| formula | space group | case | method | remark | result |
|---|---|---|---|---|---|
| YMnFeGe2 | I-4m2 | -0.75% biaxial strain in the (001) plane | HSE06 | - | calculated electronic band gap 0.00 eV |
| AgHg2AlSe2S2 | P1 | - | PET-OMAD-S (machine-learned potential) | - | isotropic shear modulus μ (Hill approximation) 16.44 GPa; Young's modulus (Voigt–Reuss–Hill average) 45.02 GPa; Voigt-Reuss-Hill Poisson ratio ν_VRH 0.369; longitudinal wave velocity of the polycrystalline aggregate 3.516 km s⁻¹; polycrystalline transverse sound velocity 1.601 km s⁻¹; elastic Debye temperature θD 184.9 K |
| CaZn2S3 | C2/m | - | PET-OMat-S (machine-learned potential) | without LO-TO splitting | highest Γ-point phonon frequency 287 cm-1 |
| MoWCoNi2Si4 | C2, monoclinic | at 16 GPa | r2SCAN | - | mean atomic volume 12.9 Å³/atom |
| Ti2CuAl | Pmmm | -1.5% biaxial strain in the (001) plane | PBEsol | - | mean atomic volume 14.5 Å³/atom |
| thiourea (CH4N2S) phase VI | - | at 3 GPa | r2SCAN+D3(BJ) | - | harmonic mean of the directional hole effective masses 1.610 mₑ |
| NiSn2 | I4/mcm, tetragonal | - | HSE06 | doubtful: it includes the strain energy of another functional's geometry | enthalpy of formation -0.12 eV/atom |
| In5GaSb6 | C222, orthorhombic | +3% biaxial strain in the (010) plane, other dimensions held | r2SCAN | - | average nearest-neighbor distance 2.828 Å; shortest Sb–X distance (X in the first shell) 2.747 Å; distance from antimony to the furthest atom in its first coordination sphere 2.905 Å |